First-principles data

When Ca2CuAl (R3m) is calculated with r2SCAN+rVV10, the stiffness matrix element C11 is 57.0 GPa, the stiffness matrix element C12 is 25.1 GPa, the stiffness matrix element C13 is 18.0 GPa, the stiffness matrix element C33 is 26.1 GPa, the stiffness matrix element C44 is 10.4 GPa and the stiffness matrix element C14 is 4.9 GPa.
We ran r2SCAN on orthorhombic ScVAl (Imma) and found that its V–V nearest-neighbor distance is 2.60 Å, its nearest-neighbour V–Al distance is 2.69 Å and its nearest-neighbour Sc–Al distance is 3.07 Å.
When cubic Cs2RbRuF6 (Fm-3m) is calculated with r2SCAN, the μ0M is 0.058 T.
When triclinic C16H23N3O6 (P1) is calculated with r2SCAN + spin-orbit coupling, the valence-band spin-splitting energy is 0.00 meV and the conduction-electron spin splitting is 0.00 meV.
When monoclinic CuMgMn3O8 (C2/m) is calculated with HSE06, the largest absolute integrated magnetization in any Mn atomic sphere is 2.69 Bohr magnetons and the largest absolute integrated magnetization in any Cu atomic sphere is 0.76 Bohr magnetons.
When triclinic C18H20Ag2N8 (P-1) is calculated with r2SCAN+rVV10, the me* (DOS) is 4.6 m0, the effective conduction band density of states (300 K) is 2.5e+20 per cm³, the energy offset of the second conduction band from the first is 1.07 eV, the hole effective mass is 5.7 m0, the hole DOS effective mass is 8.2 m0 and the hole effective density of states (Nv) at room temperature is 5.9e+20 per cm³.
When monoclinic KNi3(PO4)(P2O7) (P21/c) is calculated with HSE06, the theoretical direct band gap is 5.44 eV.
We ran r2SCAN on orthorhombic PrCr2B6 (Immm) and found that its incompressibility is 200 GPa.
When orthorhombic KGdThTe6 (Amm2) is calculated with r2SCAN+rVV10, the formation energy is -1.21 eV per atom.
We ran HSE06 on Tl2SrBe2F8 (C2) and found that its theoretical direct band gap is 6.01 eV, its theoretical band gap with SOC is 5.46 eV and its theoretical direct gap Eg,dir with spin-orbit coupling included is 5.64 eV.
When triclinic C10H8Cl2CoN2 (P-1) is calculated with r2SCAN+rVV10, the formation energy is -0.15 eV per atom.
We ran r2SCAN shifted to the HSE06 gap on monoclinic Li5SbO5 (C2/m) and found that its long-wavelength index of refraction is 1.71, its optical dielectric constant is 2.93, its n(589 nm) is 1.73, its Δn (long-wavelength limit) is 0.008, its birefringence Δn at 589 nm is 0.008 and its Abbe value is 47.
When tetragonal Y3Ag4 (I4/mmm) is calculated with r2SCAN, the DOS at the Fermi level is 0.45 per eV per atom.
When orthorhombic EuIBr (Pnma) is calculated with r2SCAN+rVV10, the μ0M is 0.85 T.
We ran r2SCAN+rVV10 on hexagonal Rb2Se2 (P-62m) and found that its valence-band separation Ev1 − Ev2 is 0.00 eV.
When monoclinic CsRbK2Sb2O5 (Cm) is calculated with HSE06, the theoretical direct band gap is 4.05 eV, the theoretical band gap with SOC is 3.98 eV and the theoretical direct gap Eg,dir with spin-orbit coupling included is 4.04 eV.